First-principles data

GGA-PBEsol run on α-cristobalite SiO2(101) with 4.9 single silanols per nm², band of the O-H stretch of OH bonded to Hf (one mode per cell) at the reacting site before the step O-HfCl2(OH)* + H2O → O-HfCl(OH)2* + HCl (earlier: HfCl4 binds at O-H and loses Cl as HCl, then H2O replaces the grafted group's Cl with OH, releasing HCl), 1.6 nm² cell (remark: not checked against measurements; rough, from few k-points) finished: per-cell infrared absorption intensity summed over x and y in the surface plane = 72 km/mol